| Formula | Space group | Method | Remark | Highest zone-center phonon [cm⁻¹] |
|---|---|---|---|---|
| LuAgSe2 | I41md | r2SCAN+rVV10 | without LO-TO splitting | 189 |
| SrBe₃O₄ | P6̄2c | DFT (r2SCAN) | without LO-TO splitting | 1004 |
| CsLiHf2S5 | Cmcm | r2SCAN+rVV10 | without LO-TO splitting | 517 |
| elpasolite Rb₂NaScF₆ | - | DFT (r2SCAN) | without LO-TO splitting | 516 |